Calculated properties

With r2SCAN meta-GGA, we obtain for the 36 In atoms in amorphous In-Ga oxide (In:Ga = 1:1) (defect-free, quenched sample 1) (remark: not checked against measurements; a learned potential made the glass) an initial-state contribution to the indium 1s binding-energy shift, averaged over the 13 atoms bonded to 5 O and referenced to the average of all indium atoms of -0.02 eV and an initial-state contribution to the indium 1s binding-energy shift, averaged over the 20 atoms bonded to 6 O and referenced to the average of all indium atoms of 0.00 eV.
Calculations on the 24 In atoms in low-density amorphous InGaZnO<sub>4</sub> (5.24 g/cm³) (non-defective cell, melt-quench realization 1) with r2SCAN meta-GGA (remark: not checked against measurements; a learned potential made the glass) yield an initial-state contribution to the indium 1s binding-energy shift, averaged over the 18 atoms bonded to 5 O and referenced to the average of all indium atoms of -0.01 eV and an initial-state contribution to the indium 1s binding-energy shift, averaged over the 4 atoms bonded to 6 O and referenced to the average of all indium atoms of -0.03 eV.
Calculations on the 28 In atoms in amorphous In-Ga-Zn-O (In:Ga:Zn = 2:1:2) (non-defective cell, melt-quench realization 2) with r2SCAN meta-GGA (remark: not checked against measurements; a learned potential made the glass) yield an initial-state contribution to the indium 1s binding-energy shift, averaged over the 9 atoms bonded to 5 O and referenced to the average of all indium atoms of 0.11 eV and an initial-state contribution to the indium 1s binding-energy shift, averaged over the 17 atoms bonded to 6 O and referenced to the average of all indium atoms of -0.06 eV.